With LAK, we obtain for an N vacancy in a stack of monoclinic HfO2(010) between TiN(001) electrodes with 3.7 more O per nm² (outermost electrode layer at interface 1, site coordinated by 5 Ti, 9.4×10¹³ cm⁻²) (remark: one site in one model; only its sign was checked against measurements) a shift of the electron barrier (positive if the effective work function rises) of 0.09 eV.
With PBE0-D3(BJ)//ωB97X-D3(BJ), we obtain for the gas-phase EI fragmentation RuH(CO)3 + e⁻ → [Ru(CO)3]⁺ + H + 2e⁻ (remark: not checked against measurements) a thermochemical threshold energy at 0 K of 10.05 eV.
With PBE0-D3(BJ)/SMD//B3LYP-D4 with no outer waters, we obtain for the aqueous conversion of [YCl(H2O)7]²⁺ (dodecahedral, singlet) to [YCl(H2O)6]²⁺ (capped octahedral, singlet) (stoichiometry completed with H₂O(l)) (remark: not checked against measurements) a standard Gibbs energy change at 25 °C of 4.8 kJ/mol.
With HSE06-D3(BJ)//r2SCAN+rVV10, we obtain for the reaction SiH2(g) → SiH2* (addition to dangling bonds; the Si atom bridges the two sites) at two neighbouring atoms of a step's edge (bare Si and bare Si) on otherwise H-covered 4H-SiC(000-1) with bilayer steps (2.62 nm² cell) (remark: r2SCAN+rVV10 missed its lab check on barriers; a spin crossing wasn't calculated; a structure isn't fully relaxed; its electronic state is in doubt; the saddle may be that of another motion) a transition-state energy (relative to the separated reactants) of -2.91 eV.
With r2SCAN with semicore states, we obtain for an O atom (bonded to 2 In and 1 Ga at 1.82 to 2.21 Å) in amorphous mixed oxide of indium, gallium and zinc in the atomic proportions 3:1:1 (no defects, quench #4) (remark: such values missed their lab check; a learned potential made the glass; the sign means little, as η is near 1) a quadrupole coupling C_Q of ¹⁷O of -2.85 MHz.
With DFT (r2SCAN), we obtain for S substituting for Al at the coincidence interface of Al-terminated θ-CuAl2(001) with O-terminated α-quartz SiO2(0001) (one solute per 1.08 nm² of interface, lattice-matched at 3:5 surface cells with a 15° twist, mismatch strain of 3.5% and -0.4% taken up by SiO2) (remark: not checked against measurements; an idealized interface, with no sites tried inside the SiO2; the partner has distorted; the fracture surfaces are metastable; the conductor would break within itself first; the bare oxygen-rich face may have a lower form) a free-surface segregation energy from a substitutional site in bulk CuAl2 (negative if bound) (solute on the CuAl2 fracture surface) of -2.06 eV.
Calculations on a missing Ta atom in amorphous Ru37Ta37N26 (average over sites) with DFT (r2SCAN) (remark: not checked against measurements; a learned potential made the glass; only 2 sites gave a value; sites were chosen for an easy hop of the host's atom) yield a formation energy (against bulk Ta) of 2.46 eV.
Calculations on the reaction C6H6N* + H2 → aniline + H* at a full inhibitor layer of aniline (bound by aniline → C6H6N* + ½ H2; 1.9 per nm²) on bare Ru(0001) (1.57 nm² cell, gas at 10 Pa) with transition-state theory on optB88-vdW//r2SCAN+rVV10 (remark: r2SCAN+rVV10 missed its lab check on layers' densities and losses) yield a Arrhenius activation energy of the reaction from the adsorbed state (250 °C) of 0.29 eV, a log10 of the rate constant of the reaction from the adsorbed state in s⁻¹ (250 °C) of 9.7, a log10 of the reverse rate constant in s⁻¹ (250 °C) of 6.7, a Arrhenius activation energy of desorption of the gaseous product (250 °C) of 2.18 eV, a log10 of the rate constant of desorption of the gaseous product in s⁻¹ (250 °C) of -2.1 and a log10 of the reaction probability per collision (250 °C) of -11.8.
With DFT (r2SCAN), we obtain for V_O defect in amorphous In-Ga-Zn oxide, In/Ga/Zn = 5/1/6 (O-site average, CN(O–In) = 3) (remark: a learned potential made the glass; not checked against measurements) an energy relative to the average O site (charge +2) of -0.11 eV.
Calculations on the reaction HfCp(NMe2)3 → C11H22HfN3* + H* (by C-H scission; HfCp(NMe2)3 = (cyclopentadienyl)tris(dimethylamido)hafnium) at a full inhibitor layer of ethanol (bound by EtOH → C2H5O* + ½ H2; 6.7 per nm²) on W(110) (clean surface) (1.48 nm² periodic slab, gas held at 10 Pa) with transition-state theory on optB88-vdW//r2SCAN+rVV10 (remark: not checked against measurements; an unconfirmed saddle; with estimated vibrations) yield a Arrhenius activation energy of the reaction from the adsorbed state (250 °C) of 2.34 eV, a log10 of the rate constant of the reaction from the adsorbed state in s⁻¹ (250 °C) of -14.3 and a log10 of the reaction probability per collision (250 °C) of -25.2.
With DFT (r2SCAN), we obtain for Ta (Im-3m) (in uniaxial strain normal to (110), lateral lattice held) (remark: past the first instability in r2SCAN) a distance between the Ta-Ta neighbours that the load stretches most (at 27% tensile strain) of 3.395 Å, a distance between the Ta-Ta neighbours that the load stretches most (at 30% tensile strain) of 3.456 Å, a distance between the Ta-Ta neighbours that the load stretches most (at 33% tensile strain) of 3.518 Å, a distance between the Ta-Ta neighbours that the load stretches most (at 36% tensile strain) of 3.580 Å and a distance between the Ta-Ta neighbours that the load stretches most (at 39% tensile strain) of 3.642 Å.
Calculations on (Zn, Mo) co-doped layered hexagonal AlN with 12.5% Zn and 4.17% Mo on the cation sites, layers held flat (zero external stress, random alloy modelled by one Al40Zn6Mo2N48 SQS) with r2SCAN+rVV10 yield an effective coordination number of Al of 4.4, a mean bond length of Al of 1.939 Å, an effective coordination number of Zn of 4.5, a mean bond length of Zn of 2.057 Å, an effective coordination number of Mo of 4.2 and a mean bond length of Mo of 1.915 Å.